Computed values

When Cs8Hf5O2H2F30 [P-1] is calculated with r²SCAN+rVV10, the formation energy is -3.36 eV/atom.
When monoclinic S<sub>14</sub>Se<sub>10</sub>Te<sub>6</sub>W<sub>15</sub> [Cm] is calculated with HSE06+D3, the magnetic moment is 0.00 μB/atom.
When Rb7BaHfNb7O24 [R3m] is calculated with r2SCAN, the electronic permittivity is 4.72, the lowest optical vibration at Γ is 87 cm⁻¹, the highest vibration at Γ, with the longitudinal shift is 864 cm⁻¹ and the mean frequency of the polar vibrations is 158 cm⁻¹.
When cubic GeMgNi<sub>2</sub> [Fm-3m] is calculated with r²SCAN, Reuss's bound at 300 K, the Reuss bulk modulus at 300 K by r2SCAN is 132.1 GPa.
We ran PBEsol on tetragonal B<sub>2</sub>Se<sub>4</sub>Zn [I-4] and found that its volume is 18.2 Å³/atom.
When monoclinic LiO<sub>3</sub>Sc<sub>2</sub> [C2/m] is calculated with r2SCAN, the bulk modulus is 127 GPa.
We ran HSE06 on tetragonal ordered Hg<sub>0.25</sub>Cd<sub>0.25</sub>Zn<sub>0.5</sub>S [I-42m] and found that its computed least direct gap is 2.03 eV.
We ran r2SCAN on tetragonal AlO<sub>4</sub>Pt [I4<sub>1</sub>md] and found that its computed band gap is 0.00 eV.
When the (101) surface of orthorhombic Te<sub>3</sub>Th<sub>2</sub> [Pnma] is calculated with r²SCAN+rVV10, the work function is 4.08 eV.
When Be12SiB6 [P3m1] is calculated with r²SCAN, from the optical spectrum, the plasma energy of the free electrons is 4.12 eV.
When orthorhombic Ba<sub>3</sub>GaH<sub>2</sub>LiP<sub>2</sub>S [Pmm2] is calculated with r2SCAN, the magnetic moment is 0.00 μB/atom.
When the (311) surface of Ru2Si [Fm-3m] is calculated with r2SCAN, the surface energy is 2.13 J/m2.
When rhombohedral IrMgO<sub>3</sub> [R-3] is calculated with r2SCAN, the formation energy is -1.64 eV/atom.
When cubic Ba<sub>2</sub>O<sub>6</sub>SnTa [Fm-3m] is calculated with r2SCAN, the formation energy is -2.78 eV/atom.
We ran r2SCAN on orthorhombic ordered Sn<sub>0.2</sub>Si<sub>0.8</sub> [Cmcm] and found that its density is 3.32 g/cm³, its energy above competing phases is 71 meV/atom and its cohesive energy is 4.32 eV/atom.
We ran r2SCAN on rhombohedral O<sub>6</sub>Pd<sub>3</sub>Te [R-3] and found that its magnetic moment is 0.00 μB/atom.
When rhombohedral ordered Mg<sub>0.5</sub>Cd<sub>0.5</sub>Te<sub>0.5</sub>Se<sub>0.5</sub> [R3m] is calculated with r²SCAN+rVV10, the density is 4.69 g/cm³, the energy above competing phases is 72 meV/atom and the cohesive energy is 3.01 eV/atom.
When Zn2SeS [R3m] is calculated with r2SCAN, the bulk modulus is 71 GPa.
We ran r2SCAN on chalcopyrite MgSiN2 [I-42d] and found that its magnetic moment is 0.00 μB/atom.
We ran the bands' velocities (r²SCAN, with PBEsol's spin-orbit correction) on Ta2CP [P63/mmc] (spin-orbit: if heavy) and found that its plasma energy in r2SCAN, with any correction for spin-orbit coupling is 5.45 eV.
We ran r2SCAN on the (100) surface of tetragonal zinc diarsenide [I4<sub>1</sub>22] and found that its surface energy is 0.64 J/m2.
When LaVO4 [P21/c] (temperature: 600) is calculated with HSE06, the lattice thermal conductivity along c at 600 K by the Boltzmann equation in HSE06 is 1.49 W/(m K).
We ran r2SCAN on tetragonal As<sub>2</sub>Ge<sub>4</sub>HgSiSn<sub>2</sub> [I-4m2] and found that its magnetic moment is 0.00 μB/atom.
When the (0001) surface of CoGa [R-3m] is calculated with r2SCAN, the surface energy is 1.68 J/m2.
We ran r2SCAN on CuAl4 [P4/nmm] and found that its formation energy is -0.11 eV/atom.
We ran the Bethe-Salpeter equation for an X-ray absorption spectrum (on r²SCAN's bands) on orthorhombic CN<sub>4</sub>Si<sub>2</sub> [Cmc2<sub>1</sub>] and found that its cross-section at the first peak of the C K edge by the Bethe-Salpeter equation is 13.9 Mb.
We ran r2SCAN on ScTaRu2 [Fm-3m] and found that its bulk modulus is 220 GPa.
We ran r2SCAN on cubic ordered Ga<sub>0.25</sub>Al<sub>0.75</sub>N [P-43m] and found that its volume is 10.7 Å³/atom.
We ran r2SCAN on hexagonal B<sub>6</sub>NbTi<sub>2</sub> [P6/mmm] (spin-orbit: if heavy) and found that its resistivity at 300 K of a square wire 8 nm wide in r2SCAN, with any correction for spin-orbit coupling is 17.4 μΩ cm.
We ran r2SCAN on the (10-10) surface of trigonal Cu<sub>2</sub>Li<sub>5</sub>Si<sub>2</sub> [P-3m1] and found that its work function is 2.91 eV.
We ran r2SCAN on rhombohedral AlBe<sub>16</sub>Li<sub>3</sub>Pd<sub>4</sub> [R3m] and found that its volume is 9.7 Å³/atom.
We ran r2SCAN on monoclinic Cl<sub>2</sub>HP<sub>5</sub>Pt<sub>5</sub>S<sub>5</sub> [Cc] and found that its density is 6.08 g/cm³, its energy above competing phases is 7 meV/atom and its cohesive energy is 4.26 eV/atom.